Simulation summary

When N at a vacancy trap on the Ta sublattice of tantalum hemicarbide (P-3m1, #164) (N next to 5 Ta and 1 C, host C displaced off the lattice sites) is calculated with r²SCAN, the Bader charge on N is -1.63 e and the QTAIM atomic basin volume of N is 10.6 Å3.
When an N atom (in C6H18N3Ti; bonded to 2 C and Ti) of the adsorbed product of the step Ti(NMe2)4 → Ti(NMe2)3* + NMe2* on clean AlN(10-10) (coverage 1.08 per nm²) is calculated with r²SCAN on r²SCAN+rVV10 geometries (remark: the product may have lower forms), the ground-state Bader charge of N is -1.22 e, the N Bader charge (core-hole state, incl. hole charge) is -1.19 e and the core-hole-induced increase in the adsorbate's Bader electron count (overestimates CT) is 0.33.
When an N atom (bonded to 2 C and Hf) of intact adsorbed Hf(NMe2)4 on bare hexagonal La2O3(0001) (coverage 0.83 per nm²) is calculated with r²SCAN on r²SCAN+rVV10 geometries (remark: a little less sure, as it converged slowly), the N Bader charge (core-hole state, incl. hole charge) is -1.21 e and the core-hole-induced increase in the adsorbate's Bader electron count (overestimates CT) is 0.18.
When an N atom (bonded to 2 C and Sn; one of 2 alike) of intact adsorbed Sn(NMe2)4 on surface of dried amorphous SiO2, with exposed Si atoms under strain and 1.4 free OH per square nanometre (coverage 0.69 per nm²) is calculated with r²SCAN on r²SCAN+rVV10 geometries (remark: one small patch, and a learned potential made the glass; the surface is metastable, as it has a lower form), the ground-state Bader charge of N is -1.31 e, the N Bader charge (core-hole state, incl. hole charge) is -1.20 e, the core-hole-induced increase in the adsorbate's Bader electron count (overestimates CT) is 0.13 and the spread of initial-state N 1s binding-energy shifts over like sites (maximum minus minimum) is 0.22 eV.
When a Ge–Ti defect pair (GeSi–TiSi) in beta-silicon nitride (P63/m, #176) (charge 0) is calculated with r²SCAN, the q_Bader(N) for one atom 3.0 Å from the defect center is -2.10 e, the q_Bader(N) for one atom 3.1 Å from the defect center is -2.08 e, the q_Bader(Si) for one atom 3.7 Å from the defect center is 3.12 e, the q_Bader(N) for one atom 3.9 Å from the defect center is -2.33 e, the average Bader charge of 2 Si atoms 3.9 Å from the defect center is 3.12 e and the q_Bader(Si) for one atom 4.2 Å from the defect center is 3.11 e.
When an N atom (in NH2; bonded to 2 H, and to 2 Ga of the surface) of the adsorbed product of the step NH3 → NH2* + H* (NH3 dissociates at a bond to H) on clean (010) surface of β-Ga2O3 (coverage 0.73 per nm²) is calculated with r²SCAN on r²SCAN+rVV10 geometries (remark: the surface is metastable, as it has a lower form; the product may have lower forms), the ground-state Bader charge of N is -1.35 e, the N Bader charge (core-hole state, incl. hole charge) is -1.26 e and the core-hole-induced increase in the adsorbate's Bader electron count (overestimates CT) is 0.41.
When an N atom (bonded to H and 2 C, and to Al of the surface) of intact adsorbed HNEtMe on bare, unpassivated (0001) surface of the α polymorph of Al2O3 (coverage 0.73 per nm²) is calculated with r²SCAN on r²SCAN+rVV10 geometries, the ground-state Bader charge of N is -1.29 e, the N Bader charge (core-hole state, incl. hole charge) is -1.23 e and the core-hole-induced increase in the adsorbate's Bader electron count (overestimates CT) is 0.11.
When Al on B's site next to N on B's site in h-BN (P63/mmc) (at the measured lattice, charge +2) is calculated with r²SCAN, the q_Bader(N) for one atom 2.4 Å from the defect center is -2.24 e, the q_Bader(N) for one atom 2.8 Å from the defect center is -2.31 e, the q_Bader(N) for one atom 3.0 Å from the defect center is -1.15 e, the average Bader charge of 2 B atoms 3.1 Å from the defect center is 2.23 e, the q_Bader(B) for one atom 3.4 Å from the defect center is 2.23 e and the average Bader charge of 2 B atoms 3.7 Å from the defect center is 2.21 e.